Calculations on V_O + 2 H near the a-HfO₂/a-InGaZn₄O₇ interface (at a depth of 0.2 Å in amorphous HfO₂ from interface 1) with DFT (r2SCAN) (remark: one site in one model; the defect moves or rebonds away from this site; a lower structure may be missing; the passivant doesn't stay bonded at the defect; not checked against measurements) yield a binding energy, positive = bound, referenced to 2 separate H interstitial atoms 4.7 Å into the amorphous HfO₂, at EF = EV(a-InGaZn₄O₇) of -1.85 eV, a BE (positive if bound) vs. 2 separate interstitial H 4.7 Å into a-HfO₂, EF at the a-InGaZn₄O₇ gap centre of -1.85 eV and a dissociation energy into 2 separate interstitial H atoms 4.7 Å into amorphous HfO₂ (positive if bound), Fermi level at the conduction band minimum of amorphous InGaZn₄O₇ of -1.85 eV.